Simulation summary

compound  symmetry  method  Eliashberg coupling constant λ  Σλ_ν/λ for the three lowest phonon branches (ν = 1–3) [%]  superconducting critical temperature Tc [K]  Tc (anisotropic) [K]  phonon-enhanced Sommerfeld coefficient [mJ/(K² mol of formula units)]  electronic density of states N(EF) for both spin directions [per eV per atom]
Zr3NiN  #63  r²SCAN  0.32  20  0.00  0.00  7.1  0.45